First-principles data

Within r2SCAN, Ag5Al2 in C2/m is found to have a plasma energy of 7.73 eV, an rms Fermi velocity ⟨v_F²⟩^(1/2) of 11.9 ×10⁵ m/s, a ρ_0 × λ of 10.1 ×10⁻¹⁶ Ω m², a minimum unscreened plasma frequency of 7.57 eV, a plasma frequency along the direction where it is highest of 7.82 eV and a figure of merit ρλ along the optimal transport axis of 9.75 ×10⁻¹⁶ Ω m².